We ran r²SCAN on TaVSi2P2 (P4mm, tetragonal) and found that its atomic volume is 14 Å³/atom.
We ran r²SCAN+rVV10 on Nb3VO10 (Pm, monoclinic) (remark: doubtful: it includes the strain energy of another functional's geometry) and found that its formation energy referenced to the Pmmn phases of V2O5 and Nb2O5 is 12.43 meV/atom.